{"compound": "Ge3Si7C2", "space_group": "Cm", "system": "S substituting for C (next to 2 Ge and 2 Si), 1 in 6", "method": "LDA", "density of states N(E) averaged over approximately EF ± 0.4 eV [states/eV per atom]": 0.126}